Computed values

LDA predicts that a sheet of AsI3 has a computed widest gap near the Fermi level of 2.218 eV and a computed gap between filled and empty levels of 2.218 eV.
LDA gives the point defect K_{Ba} in BaGe [Cmcm] (site fraction 1/16) a density of states within about 0.4 eV of the Fermi level of 0.428 states/eV per atom.
PBE gives the neutral point defect Brᵢ in BaClBr [P4/nmm] (supercell of 24 atoms) (remark: doubtful) a net spin moment of the cell of 0.333 μB and a largest spin moment on one atom of 0.113 μB.
LDA predicts that a 2D form of delta-GaSe (2 monolayers) has an electron affinity of 4.4 eV. Experiment gives GaSe (phase not stated) an electron affinity of 3.35 eV.
PBEsol gives the (110) surface plane of B1 SrTe (7.0 Å slab) a surface energy of 0.7 J/m².
PBEsol gives the (100) surface of MnZnF2Cl2 [Cmmm] (6.8 Å film) a surface energy of 0.2 J/m².
MACE-MPA-0 (machine-learned potential) predicts that PbBiBa₂O₆ [C2/m] has a formation energy of -1.9 eV per atom.
PBEsol+D3 gives Mg₉Te₈S [R3m] (far configuration) (remark: doubtful: it includes the strain energy of another functional's geometry) an interaction energy of the pair (negative for attraction) of -0.094 eV.